Relaxed structures from a DFT study of interstitial C near the interface of SiO2 on 4H-SiC(1-100)

They can include metastable forms and reference structures, such as a clean host or a free molecule. Learned potentials proposed many of the starting structures, and made any amorphous part.

A periodic cell (C81H4O69Si112, charge +1, net moment 1 μB), relaxed in r2SCAN:
266
Lattice="12.3112 0 0 0 10.0772 0 -0.1149 0.7693 25.09" pbc="T T T"
Si 4.548 5.289 0.142
C 7.809 7.088 0.124
C 4.628 7.206 0.111
H 3.026 10.043 0.144
Si 7.653 5.179 0.154
C 1.509 7.192 0.212
Si 10.774 5.149 0.338
Si 1.497 5.302 0.293
C 10.775 7.041 0.35
Si 6.225 7.789 0.934
C 6.098 4.589 1.023
Si 6.122 2.711 1.102
Si 3.038 2.802 1.101
C 9.174 4.553 1.117
Si 3.074 7.775 1.079
C 6.193 9.675 1.114
Si 0.003 2.659 1.152
Si 9.207 2.709 1.211
C 0.012 4.545 1.169
C 3.053 4.694 1.17
Si -0.003 7.769 1.169
Si 9.245 7.772 1.158
C 3.058 9.645 1.168
C 12.255 9.647 1.184
C 9.215 9.667 1.159
Si 1.516 0.202 2.03
Si 4.613 0.247 1.951
C 1.549 2.095 2.028
C 4.571 2.127 1.969
Si 7.685 0.205 2.059
Si 10.743 0.196 2.083
C 7.649 2.102 2.052
C 10.761 2.091 2.067
C 6.257 7.122 2.707
Si 6.139 5.221 2.836
Si -0.008 5.207 2.941
Si 9.205 5.224 2.898
Si 3.066 5.261 2.933
C 0.016 7.108 2.937
C 9.254 7.121 2.917
C 3.107 7.157 2.898
Si 4.736 7.852 3.48
C 4.626 9.7 3.746
Si 1.529 2.706 3.814
Si 4.585 2.692 3.771
Si 7.669 2.724 3.813
Si 10.757 2.711 3.829
C 1.531 4.604 3.842
C 4.599 4.59 3.78
C 7.659 4.616 3.787
C 10.743 4.6 3.812
Si 10.78 7.741 3.822
Si 1.549 7.752 3.827
Si 7.717 7.751 3.763
C 1.517 9.633 3.818
C 7.688 9.636 3.827
C 10.754 9.629 3.847
Si -0.018 0.187 4.723
Si 3.061 0.164 4.687
Si 6.157 0.222 4.687
Si 9.222 0.195 4.728
C -0.017 2.085 4.713
C 3.059 2.062 4.703
C 6.129 2.101 4.68
C 9.21 2.094 4.715
C 5.095 7.506 5.237
Si 4.483 4.99 5.596
Si 1.479 5.198 5.628
Si 7.649 5.233 5.574
Si 10.728 5.226 5.594
C 1.462 7.104 5.624
C 7.731 7.129 5.561
C 10.751 7.117 5.6
C 4.155 6.786 5.795
Si 3.006 2.636 6.499
Si 6.126 2.694 6.465
Si 9.213 2.724 6.493
Si 12.265 2.699 6.495
C 2.972 4.491 6.546
C 6.092 4.591 6.455
C 9.189 4.609 6.48
C 12.245 4.588 6.51
Si 12.243 7.742 6.522
Si 9.244 7.757 6.495
Si 6.346 7.908 6.52
C 3.054 9.601 6.492
C 9.22 9.647 6.505
C 12.276 9.625 6.503
C 6.179 9.737 6.497
Si 2.858 7.743 6.665
C 4.581 2.068 7.336
Si 7.708 0.246 7.401
C 1.468 2.044 7.384
C 7.674 2.119 7.368
C 10.74 2.093 7.407
Si 1.485 10.248 7.404
Si 4.595 10.26 7.378
Si 10.751 10.275 7.41
Si 6.097 5.239 8.224
C 6.123 7.147 8.213
Si 3.014 5.193 8.322
Si 9.191 5.237 8.269
Si 12.237 5.222 8.3
C 9.196 7.133 8.27
C 12.248 7.118 8.31
C 2.992 7.098 8.381
Si 4.581 2.707 9.094
Si 7.652 2.731 9.141
C 7.63 4.618 9.098
C 4.585 9.618 9.136
Si 1.463 2.687 9.154
Si 10.735 2.719 9.204
C 1.455 4.577 9.178
C 4.592 4.602 9.173
C 10.703 4.61 9.222
Si 1.456 7.74 9.237
Si 4.599 7.74 9.161
Si 7.667 7.765 9.167
Si 10.709 7.755 9.208
C 1.482 9.623 9.184
C 10.743 9.644 9.19
C 7.675 9.65 9.155
C 3.039 2.05 9.927
C 6.098 2.08 9.969
C 9.18 2.091 10.037
Si 3.046 10.229 10.031
Si 6.12 10.273 10.013
C -0.037 2.098 10.132
Si -0.044 10.274 10.115
Si 9.206 10.285 10.072
Si 7.625 5.245 10.856
C 4.65 7.117 10.938
C 7.66 7.144 10.942
Si 1.456 5.231 10.952
Si 4.631 5.224 10.998
Si 10.698 5.262 11.037
C 1.481 7.123 10.993
C 10.689 7.156 11.012
Si 3.02 2.703 11.631
Si 6.051 2.682 11.73
Si 9.193 2.692 11.815
C 3.017 4.591 11.759
C 9.1 4.568 11.783
Si 3.094 7.7 11.801
Si 6.156 7.809 11.848
C 3.059 9.571 11.81
C 6.124 9.681 11.775
C 6.189 4.556 11.868
C 12.241 4.651 11.949
Si 9.155 7.825 11.893
Si 12.247 7.768 11.857
C -0.04 9.631 11.909
C 9.206 9.701 11.856
Si -0.036 2.757 11.955
C 4.5 2.093 12.603
C 7.586 2.12 12.645
C 1.595 2.053 12.667
C 10.713 2.094 12.74
Si 1.552 10.224 12.713
Si 4.578 10.28 12.671
Si 7.632 10.333 12.695
Si 10.743 10.299 12.822
O 8.679 4.953 13.152
O 3.288 6.926 13.247
O 12.184 7.106 13.353
Si 7.139 4.455 13.54
Si 2.978 5.337 13.473
O 6.364 7.495 13.47
O 8.951 7.563 13.519
Si 0.054 5.507 13.64
H 10.642 2.488 13.764
O 7.29 2.841 13.896
O 2.109 2.529 13.964
Si 3.755 2.774 14.144
H 4.617 9.82 14.073
O 1.545 5.261 14.202
O 1.716 9.715 14.238
O 7.589 9.718 14.206
O 3.994 4.402 14.338
Si 7.634 8.087 14.356
O 10.809 9.829 14.387
O 11.355 5.063 14.809
O 6.644 5.131 14.881
O 4.201 2.066 15.497
O 2.787 7.735 15.746
Si 1.752 8.992 15.685
O 7.631 7.8 15.944
Si 11.177 9.395 15.914
O 0.228 8.509 15.969
Si 11.316 4.664 16.377
Si 6.104 5.159 16.404
O 11.004 3.076 16.454
O 5.072 6.408 16.458
O 9.945 8.64 16.599
O 11.495 0.593 16.835
Si 3.986 7.525 16.833
O 2.271 10.088 16.772
Si 4.193 2.832 16.928
O 5.482 3.777 16.966
O 2.949 3.855 17.073
O 0.437 4.918 17.128
O 10.112 5.446 17.094
O 4.621 9.027 17.092
Si 8.498 8.335 17.25
O 7.411 5.261 17.298
Si 11.692 2.025 17.475
O 0.936 2.41 17.694
Si 3.586 10.145 17.734
Si 1.527 3.916 17.82
O 4.164 1.57 17.947
Si 8.796 5.526 18.033
O 7.78 9.633 17.958
O 3.257 7.096 18.22
O 8.67 7.136 18.363
O 11.041 2.171 18.939
O 8.912 4.359 19.171
O 3.202 9.582 19.208
O 1.81 4.322 19.356
Si 8.05 10.201 19.488
Si 3.37 8.002 19.561
O 9.63 9.796 19.584
O 7.914 1.778 19.777
O 4.868 7.767 20.116
Si 8.582 3.232 20.323
O 11.76 8.166 20.281
Si 11.3 2.163 20.537
O 2.148 7.576 20.503
O 7.063 9.311 20.475
Si 10.729 9.371 20.688
Si 1.216 4.34 20.855
O 0.213 3.086 21.031
O 0.404 5.739 21.047
Si 0.647 7.342 21.042
Si 6.154 8.061 21.045
O 11.582 10.715 21.02
O 9.919 2.768 21.121
O 6.978 6.671 21.227
O 7.797 4.158 21.441
O 2.456 4.15 21.921
O 9.752 8.946 21.895
Si 7.838 5.633 22.14
O 9.292 6.394 22.329
O 0.621 7.914 22.546
O 5.516 8.338 22.505
Si 9.445 7.87 23.019
O 2.946 8.98 23.084
Si 2.755 4.513 23.463
Si 1.414 8.803 23.61
Si 4.487 8.941 23.564
O 4.108 5.42 23.733
O 7.342 5.465 23.693
O 0.791 10.32 23.675
O 4.984 10.507 23.701
O 7.672 0.911 23.828
O 8.066 8.242 23.839
O 10.517 0.875 23.873
O 1.472 5.428 23.888
H 10.719 5.486 24.023
O 10.705 8.118 24.023
Si 12.003 1.048 24.549
Si 6.193 1.138 24.507
Si 9.092 1.218 24.574
O 2.865 3.271 24.552
O 5.979 2.746 24.714
O -0.077 2.666 24.764
O 9.101 2.839 24.801

A periodic cell (C81H4O69Si112, net moment 2 μB), relaxed in r2SCAN:
266
Lattice="12.3112 0 0 0 10.0772 0 -0.1149 0.7693 25.09" pbc="T T T"
C 4.548 7.16 0.02
Si 7.628 5.134 0.119
Si 4.517 5.235 0.114
C 1.48 7.185 0.224
H 3.037 10.038 0.18
Si 1.469 5.291 0.303
Si 10.737 5.139 0.368
C 10.735 7.029 0.379
Si 6.184 7.736 0.726
C 6.067 4.438 0.905
Si 6.082 2.615 1.075
Si 3.018 2.778 1.126
C 9.134 4.545 1.135
Si 3.064 7.76 1.109
Si 9.164 2.693 1.231
Si 12.284 2.657 1.17
C 12.295 4.543 1.184
C 3.033 4.681 1.173
Si 9.174 7.754 1.163
Si 12.273 7.766 1.186
C 3.034 9.624 1.199
C 6.158 9.591 1.151
C 9.185 9.647 1.186
C 12.224 9.646 1.203
Si 4.581 0.176 2.034
C 1.519 2.096 2.044
C 4.545 2.079 2.001
Si 1.491 0.201 2.052
Si 7.656 0.163 2.097
Si 10.712 0.193 2.108
C 7.612 2.063 2.067
C 10.727 2.091 2.083
C 6.249 6.743 2.227
Si 6.123 5.02 2.73
Si 9.152 5.234 2.918
Si 3.058 5.273 2.94
C 3.067 7.166 2.932
Si 12.277 5.223 2.956
C 9.168 7.14 2.956
C 12.279 7.124 2.953
C 6.12 7.42 3.413
Si 1.501 2.739 3.827
Si 4.56 2.714 3.802
Si 7.648 2.702 3.837
Si 10.735 2.736 3.844
C 1.512 4.628 3.844
C 4.595 4.612 3.786
C 7.633 4.588 3.8
C 10.716 4.624 3.822
Si 1.503 7.771 3.837
Si 10.738 7.756 3.844
C 1.489 9.66 3.839
C 10.731 9.645 3.872
C 4.548 9.722 3.858
C 7.694 9.707 3.897
Si 7.762 7.85 4.003
Si 4.478 7.865 3.972
Si 3.011 0.245 4.736
Si 6.114 0.226 4.741
Si 12.272 0.212 4.74
C 3.023 2.127 4.722
C 6.102 2.109 4.711
C 9.206 2.12 4.741
C 12.272 2.112 4.725
Si 9.224 0.239 4.771
Si 1.5 5.254 5.627
Si 4.585 5.26 5.585
Si 7.648 5.253 5.594
Si 10.728 5.253 5.609
C 10.739 7.145 5.628
C 1.501 7.15 5.63
C 7.705 7.146 5.712
C 4.54 7.156 5.695
Si 3.03 2.743 6.494
Si 6.114 2.739 6.477
Si 9.204 2.741 6.515
Si 12.267 2.738 6.503
C 3.047 4.628 6.507
C 6.111 4.629 6.479
C 9.196 4.625 6.499
C 12.261 4.626 6.512
Si 6.124 7.773 6.531
Si 12.271 7.772 6.523
C 3.026 9.667 6.514
C 6.122 9.66 6.51
C 9.215 9.666 6.538
C 12.271 9.662 6.521
Si 3.017 7.774 6.56
Si 9.232 7.774 6.566
C 4.578 2.11 7.348
C 1.484 2.113 7.382
C 7.655 2.112 7.373
C 10.744 2.12 7.422
Si 1.491 10.297 7.408
Si 4.575 10.291 7.383
Si 7.666 10.294 7.399
Si 10.748 10.3 7.429
Si 3.045 5.253 8.303
Si 6.114 5.254 8.256
Si 9.203 5.257 8.287
Si 12.255 5.254 8.301
C 3.036 7.146 8.33
C 6.136 7.145 8.292
C 9.22 7.149 8.328
C 12.265 7.148 8.315
Si 4.584 2.733 9.103
Si 7.656 2.735 9.145
C 7.648 4.623 9.12
Si 1.477 2.727 9.153
Si 10.745 2.742 9.213
C 1.482 4.616 9.171
C 4.6 4.622 9.189
C 10.722 4.632 9.234
Si 1.496 7.772 9.199
Si 4.609 7.76 9.181
Si 7.672 7.776 9.19
Si 10.733 7.777 9.23
C 4.586 9.644 9.151
C 1.489 9.659 9.188
C 7.673 9.661 9.173
C 10.752 9.667 9.209
C 3.043 2.075 9.937
C 6.102 2.097 9.982
C 9.188 2.107 10.046
Si 3.05 10.255 10.038
Si 6.121 10.29 10.023
C -0.023 2.126 10.137
Si -0.031 10.301 10.118
Si 9.209 10.301 10.077
Si 1.478 5.261 10.942
Si 7.641 5.26 10.87
Si 4.641 5.245 11.006
Si 10.714 5.284 11.045
C 4.656 7.138 10.963
C 1.506 7.152 10.972
C 7.676 7.158 10.971
C 10.711 7.176 11.034
Si 3.029 2.725 11.636
Si 6.061 2.699 11.737
Si 9.203 2.709 11.82
C 3.028 4.612 11.769
C 9.116 4.585 11.799
Si 3.102 7.721 11.809
C 3.066 9.593 11.823
C 6.131 9.697 11.791
C 6.201 4.572 11.883
C -0.048 4.675 11.949
Si -0.036 7.79 11.852
Si 6.166 7.823 11.861
Si 9.171 7.84 11.907
C -0.026 9.653 11.915
C 9.214 9.718 11.867
Si -0.022 2.781 11.955
C 4.509 2.111 12.611
C 1.606 2.075 12.675
C 7.597 2.136 12.657
C 10.728 2.112 12.744
Si 1.561 10.249 12.718
Si 4.585 10.299 12.68
Si 7.641 10.347 12.706
Si 10.754 10.317 12.819
O 8.693 4.965 13.172
O 3.277 6.945 13.26
O 12.239 7.129 13.354
Si 7.15 4.468 13.549
Si 2.987 5.353 13.479
O 6.373 7.508 13.489
O 8.969 7.58 13.537
Si 0.081 5.527 13.633
H 10.657 2.503 13.769
O 7.301 2.855 13.91
O 2.12 2.546 13.976
Si 3.765 2.791 14.147
H 4.62 9.843 14.084
O 1.559 5.262 14.221
O 7.601 9.731 14.22
O 4.007 4.419 14.347
O 1.716 9.752 14.253
Si 7.647 8.099 14.362
O 10.815 9.842 14.387
O 11.369 5.089 14.797
O 6.66 5.136 14.899
O 4.209 2.075 15.5
O 2.792 7.754 15.735
Si 1.754 9.008 15.684
Si 11.184 9.398 15.905
O 7.641 7.796 15.95
O 0.234 8.512 15.969
O 11.02 3.078 16.421
Si 11.319 4.67 16.356
Si 6.1 5.168 16.412
O 5.067 6.416 16.46
O 9.958 8.638 16.598
O 11.501 0.594 16.831
Si 3.981 7.536 16.827
O 2.266 10.09 16.791
Si 4.19 2.837 16.929
O 5.475 3.788 16.98
O 2.941 3.858 17.064
O 0.429 4.922 17.134
O 10.096 5.434 17.061
O 4.62 9.034 17.097
Si 8.514 8.324 17.249
O 7.391 5.277 17.33
Si 11.691 2.031 17.457
O 0.931 2.416 17.7
Si 3.585 10.148 17.746
Si 1.525 3.921 17.817
O 4.156 1.578 17.954
Si 8.8 5.517 18.026
O 7.79 9.616 17.96
O 3.231 7.106 18.204
O 8.7 7.127 18.364
O 11.018 2.179 18.911
O 8.935 4.333 19.142
O 3.215 9.579 19.222
O 1.824 4.325 19.351
Si 8.067 10.181 19.486
Si 3.392 7.992 19.553
O 9.649 9.784 19.576
O 7.918 1.758 19.754
O 4.914 7.744 20.035
O 11.832 8.178 20.211
Si 8.587 3.21 20.295
Si 11.296 2.157 20.508
O 2.201 7.555 20.532
O 7.085 9.294 20.481
Si 10.782 9.357 20.648
Si 1.211 4.338 20.844
O 0.193 3.097 20.992
O 0.413 5.745 21.024
Si 0.677 7.344 21.028
Si 6.163 8.036 21.02
O 11.615 10.714 20.974
O 9.913 2.739 21.107
O 6.997 6.656 21.21
O 7.794 4.141 21.392
O 2.419 4.114 21.929
O 9.854 8.894 21.869
Si 7.872 5.61 22.104
O 9.342 6.35 22.252
O 5.444 8.297 22.442
O 0.584 7.912 22.529
Si 9.503 7.814 22.976
O 2.874 9.004 23.031
Si 2.709 4.478 23.475
Si 4.409 8.895 23.505
O 7.398 5.413 23.648
Si 1.366 8.797 23.618
O 4.064 5.378 23.701
O 8.093 8.171 23.724
O 0.737 10.311 23.684
O 4.965 10.432 23.692
O 7.646 0.832 23.86
O 10.478 0.86 23.894
O 1.433 5.407 23.896
H 10.673 5.48 24.05
O 10.703 8.086 24.044
Si 6.159 1.047 24.53
Si 11.963 1.042 24.574
Si 9.055 1.192 24.607
O 2.827 3.247 24.571
O 5.928 2.641 24.698
O 12.195 2.662 24.778
O 9.049 2.815 24.818
C 7.677 7.833 25.085

A periodic cell (C81H4O69Si112, charge -1, net moment 1 μB), relaxed in r2SCAN:
266
Lattice="12.3112 0 0 0 10.0772 0 -0.1149 0.7693 25.09" pbc="T T T"
Si 4.535 5.286 0.142
C 7.792 7.091 0.101
C 4.604 7.205 0.09
H 3.009 10.055 0.139
Si 7.632 5.18 0.165
C 1.476 7.191 0.188
Si 1.477 5.299 0.286
Si 10.749 5.149 0.353
C 10.752 7.04 0.361
Si 6.211 7.791 0.918
C 6.08 4.585 1.015
Si 6.098 2.709 1.105
Si 3.027 2.795 1.1
C 9.152 4.552 1.123
C 3.033 4.687 1.148
Si 3.043 7.772 1.068
C 6.173 9.674 1.106
Si 9.182 2.706 1.222
Si 12.296 2.659 1.157
C -0.006 4.545 1.164
Si 9.215 7.767 1.173
Si 12.288 7.766 1.177
C 3.036 9.642 1.157
C 12.234 9.646 1.184
C 9.194 9.663 1.166
Si 1.503 0.202 2.032
Si 4.592 0.23 1.967
C 1.531 2.097 2.021
C 4.553 2.11 1.96
Si 7.658 0.197 2.071
Si 10.723 0.194 2.092
C 7.628 2.096 2.054
C 10.742 2.091 2.069
C 6.242 7.132 2.646
C 3.051 7.147 2.843
Si 3.058 5.249 2.927
Si 6.096 5.241 2.86
Si 9.177 5.224 2.914
Si 12.29 5.21 2.946
C -0.006 7.111 2.94
C 9.221 7.119 2.931
Si 4.688 7.809 3.489
C 4.594 9.669 3.744
Si 1.52 2.716 3.815
Si 4.563 2.7 3.772
Si 7.639 2.718 3.823
Si 10.74 2.713 3.835
C 1.515 4.61 3.832
C 4.567 4.56 3.769
C 7.636 4.611 3.792
C 10.729 4.601 3.812
Si 7.653 7.732 3.793
Si 10.757 7.738 3.831
Si 1.544 7.753 3.822
C 1.501 9.638 3.812
C 7.666 9.624 3.83
C 10.737 9.629 3.85
Si 3.048 0.175 4.689
Si 6.119 0.172 4.694
Si 9.197 0.186 4.73
Si 12.282 0.192 4.723
C 3.043 2.069 4.693
C 6.106 2.072 4.684
C 9.194 2.087 4.713
C 12.283 2.092 4.711
C 5.104 6.934 4.947
Si 1.527 5.229 5.62
Si 4.666 5.236 5.597
Si 7.649 5.24 5.583
Si 10.74 5.232 5.599
C 1.516 7.132 5.62
C 7.704 7.127 5.609
C 10.756 7.124 5.609
C 4.479 7.015 6.237
Si 3.036 2.707 6.468
Si 6.128 2.698 6.46
Si 9.203 2.714 6.493
Si 12.273 2.723 6.489
C 3.051 4.577 6.485
C 6.16 4.563 6.488
C 9.208 4.602 6.483
C 12.272 4.61 6.499
Si 12.279 7.749 6.507
Si 9.226 7.75 6.5
C 6.119 9.619 6.477
C 9.213 9.639 6.507
C 12.273 9.64 6.503
C 3.017 9.667 6.497
Si 6.166 7.728 6.563
Si 2.948 7.799 6.654
C 4.585 2.076 7.331
C 1.483 2.093 7.373
C 7.665 2.071 7.361
C 10.746 2.098 7.403
Si 1.486 10.29 7.392
Si 4.582 10.257 7.359
Si 7.666 10.258 7.375
Si 10.745 10.277 7.402
Si 6.127 5.238 8.24
Si 3.053 5.243 8.272
Si 9.208 5.234 8.267
Si 12.264 5.234 8.289
C 6.204 7.122 8.349
C 9.221 7.13 8.288
C 12.269 7.13 8.308
C 2.993 7.134 8.408
Si 1.481 2.713 9.137
Si 4.591 2.716 9.078
Si 7.663 2.712 9.127
C 7.662 4.596 9.114
C 4.593 9.62 9.135
Si 10.749 2.724 9.194
C 1.488 4.598 9.164
C 4.606 4.608 9.172
C 10.728 4.614 9.221
Si 4.623 7.732 9.17
Si 1.476 7.756 9.233
Si 7.706 7.756 9.208
Si 10.731 7.757 9.2
C 1.486 9.645 9.181
C 7.685 9.642 9.163
C 10.753 9.648 9.19
C 3.05 2.057 9.922
C 6.107 2.077 9.967
C 9.196 2.087 10.036
Si 3.056 10.235 10.017
Si 6.127 10.268 10.003
C -0.021 2.11 10.126
Si -0.032 10.286 10.102
Si 9.216 10.284 10.061
Si 1.479 5.245 10.931
Si 7.654 5.24 10.856
Si 4.647 5.23 10.986
Si 10.718 5.266 11.027
C 1.493 7.136 11.003
C 4.664 7.122 10.966
C 7.7 7.138 10.989
C 10.712 7.16 11.018
Si 3.034 2.709 11.616
Si 6.068 2.684 11.716
Si 9.208 2.694 11.804
C 3.032 4.597 11.759
C 9.124 4.568 11.791
Si 3.107 7.704 11.804
C 3.071 9.577 11.81
C 6.138 9.68 11.779
Si -0.02 2.765 11.939
C 6.208 4.556 11.87
C -0.049 4.657 11.943
Si -0.045 7.773 11.857
Si 6.177 7.804 11.855
Si 9.183 7.822 11.912
C -0.028 9.638 11.908
C 9.221 9.701 11.86
C 4.515 2.098 12.597
C 7.601 2.122 12.643
C 1.61 2.06 12.659
C 10.731 2.099 12.735
Si 1.565 10.234 12.698
Si 4.59 10.284 12.661
Si 7.646 10.335 12.689
Si 10.757 10.307 12.809
O 8.702 4.951 13.165
O 3.283 6.932 13.263
O 12.201 7.112 13.362
Si 7.157 4.454 13.528
Si 2.986 5.34 13.464
O 6.385 7.503 13.491
Si 0.073 5.511 13.624
O 8.988 7.578 13.552
H 10.659 2.495 13.757
O 7.309 2.842 13.898
O 2.123 2.528 13.964
Si 3.768 2.779 14.127
H 4.624 9.833 14.069
O 1.556 5.256 14.208
O 1.716 9.736 14.237
O 7.608 9.731 14.211
O 4.002 4.407 14.342
Si 7.658 8.101 14.357
O 10.82 9.845 14.388
O 11.37 5.071 14.802
O 6.664 5.124 14.881
O 4.21 2.076 15.491
O 2.793 7.753 15.742
Si 1.758 9.009 15.672
Si 11.186 9.408 15.905
O 7.643 7.813 15.952
O 0.238 8.522 15.977
Si 11.321 4.675 16.363
Si 6.111 5.169 16.391
O 5.081 6.421 16.446
O 11.009 3.086 16.451
O 9.96 8.655 16.61
O 11.503 0.603 16.835
Si 3.995 7.539 16.819
O 2.278 10.101 16.767
Si 4.196 2.845 16.914
O 5.481 3.795 16.97
O 2.948 3.863 17.069
O 0.435 4.926 17.134
O 10.11 5.451 17.081
O 4.631 9.041 17.085
Si 8.51 8.345 17.25
O 7.406 5.278 17.307
Si 11.694 2.035 17.472
O 0.937 2.421 17.7
Si 3.594 10.157 17.725
Si 1.529 3.926 17.819
O 4.168 1.585 17.941
Si 8.8 5.534 18.027
O 7.787 9.64 17.963
O 3.267 7.109 18.207
O 8.686 7.144 18.363
O 11.035 2.181 18.932
O 8.92 4.361 19.158
O 3.213 9.593 19.199
O 1.82 4.332 19.352
Si 3.383 8.011 19.55
Si 8.054 10.207 19.494
O 9.634 9.81 19.587
O 7.913 1.787 19.772
O 4.883 7.773 20.09
O 11.775 8.183 20.241
Si 8.581 3.243 20.32
Si 11.3 2.172 20.531
O 2.157 7.582 20.484
O 7.065 9.319 20.477
Si 10.741 9.376 20.682
Si 1.22 4.354 20.853
O 11.589 0.648 21.006
O 0.21 3.102 21.011
O 0.404 5.754 21.02
Si 0.652 7.358 21.024
O 9.918 2.777 21.114
Si 6.151 8.068 21.051
O 6.974 6.678 21.226
O 7.792 4.172 21.423
O 2.45 4.158 21.916
O 9.778 8.932 21.885
Si 7.841 5.643 22.145
O 9.3 6.395 22.296
O 0.605 7.94 22.514
O 5.482 8.349 22.486
Si 9.455 7.862 23.018
O 2.92 8.995 23.067
Si 2.741 4.516 23.471
Si 1.39 8.812 23.61
Si 4.46 8.946 23.568
O 4.095 5.42 23.719
O 7.354 5.465 23.687
O 0.759 10.327 23.663
O 4.973 10.509 23.687
O 7.654 0.906 23.828
O 8.065 8.223 23.807
O 10.491 0.873 23.872
O 1.449 5.43 23.87
H 10.686 5.497 24.033
O 10.702 8.111 24.027
Si 6.173 1.14 24.515
O 2.845 3.265 24.539
Si 11.977 1.047 24.559
Si 9.069 1.214 24.59
O 5.968 2.749 24.704
O -0.103 2.666 24.761
O 9.082 2.836 24.806
